At the r²SCAN on HSE06 geometries level, the vacancy–Zr complex (V_O–Zr_La) in hexagonal La2O3 (P-3m1) (charge -2, spin 3/2, on the O site with 4 La at a mean 2.39 Å, about C3v symmetry, nucleus: La with 6 O at 2.39 to 2.99 Å, with the most spin, mean of 3 alike) (remark: hardly checked against measurements for such a metal; the orbital term is left out, and may be large; the isotropic part lacks core polarization) shows an A_iso(¹³⁹La) of 82.3 MHz and an anisotropic ¹³⁹La hyperfine coupling constant b (A∥ = a + 2b) of 5.90 MHz.